Computed values

When Cu substituting for Mn in MnRh2S4 (I41/amd) (1 in 4) is calculated with B1WC, the computed widest band gap in the vicinity of the Fermi level is 1.040 eV, the computed energy separation between the highest filled and lowest empty states is 0.000 eV, the total spin magnetic moment of the cell is 4 μ_B and the largest atomic spin magnetic moment is 4.258 μ_B.

When orthorhombic Ca3Zn (Cmcm, orthorhombic) is calculated with MVS, the electronic density of states near the Fermi level (within about 0.4 eV) is 0.850 states/eV per atom.

We ran PBEsol+SOC on a (110) film of LaPt (about 13 Å thick, with Sc for the outermost La) and found that its vacuum work function is 4.07 eV.

We ran HSE06 hybrid DFT on tau-MnAl (P4/mmm, tetragonal) and found that its electronic density of states near the Fermi level (within about 0.4 eV) is 0.394 states/eV per atom, its degree of spin polarisation around E_F is -40.20 % and its largest atomic spin magnetic moment is 3.924 μ_B. As measured, MnAl (τ, P4/mmm) has an ordered moment of 1.94 μB (for Mn).

We ran TPSS on tetragonal Ba2GeBi5 (I4mm, tetragonal) and found that its electronic density of states near the Fermi level (within about 0.4 eV) is 0.513 states/eV per atom.

When rhombohedral SrSiO3 (R-3m, rhombohedral) is calculated with TASK, the harmonic mean of the directional hole effective masses is 1.426 mₑ.

When tetragonal CuGa3P2Se2 (P-4m2, tetragonal) is calculated with PET-OMAD-S (machine-learned potential), the isotropic shear modulus μ (Hill approximation) is 35.99 GPa, the isotropic Young's modulus in the Voigt–Reuss–Hill (VRH) scheme is 92.80 GPa, the single-crystal elastic constant C11 is 128.7 GPa, the single-crystal elastic constant C12 is 34.07 GPa, the single-crystal elastic constant C13 is 57.62 GPa and the single-crystal elastic constant C33 is 103.9 GPa.

We ran DFT-LDA on a neutral Pb_{Bi} center (site 2 of 3) in triclinic PbBi3Fe3TiO12 (P1, triclinic) (40 atoms per supercell, pure elements as reference) (remark: not the ground state; doubtful: it includes the strain energy of another functional's geometry) and found that its ΔE_f is 0.27 eV.

We ran PET-MAD-S 1.6 (machine-learned potential) on monoclinic MgHg2S3 (Cm, monoclinic) and found that its volume per atom is 25.0 Å³/atom.

When a neutral V_{Ni} center in hexagonal SrNi2Al9 (P6/mmm, hexagonal) (24-atom supercell) is calculated with r2SCAN meta-GGA, the electronic density of states near the Fermi level (within about 0.4 eV) is 0.308 states/eV per atom.

We ran r2SCAN meta-GGA on the (001) surface of Au5Zn2Al2 (C2/m) (15.5 Å film) and found that its electronic density of states near the Fermi level (within about 0.2 eV) is 0.240 states/eV per atom.

When a Se_{N} center (site 2 of 3) in α-P3N5 (C2/c, monoclinic) (substitution level 1/20) is calculated with rMS-RPBEl (remark: doubtful: it includes the strain energy of another functional's geometry), the substitution energy E_sub is 4.79 eV.

We ran PET-OMAD-S (machine-learned potential) on tetragonal Ta4Nb4Mo(1 0 0) surface (I4/mmm, tetragonal) (slab thickness = 9.8 Å) and found that its specific surface energy is 2.61 J/m².

When Cd substituting for Zn in Cu2ZnO4 (I41/amd) (1 in 4) is calculated with SevenNet-0 (machine-learned potential) (remark: not the ground state), the substitution energy E_sub is 0.88 eV.

When a Si_{Ge} center in hexagonal BaNi2Ge (P63/mmc, hexagonal) (substitution level 1/8) is calculated with r²SCAN+SOC, the electronic density of states near the Fermi level (within about 0.4 eV) is 0.663 states/eV per atom.

We ran mBEEF on Ir substituting for Rh in LiRhGa2 (Fm-3m) (1 in 8) and found that its electronic density of states near the Fermi level (within about 0.4 eV) is 0.368 states/eV per atom.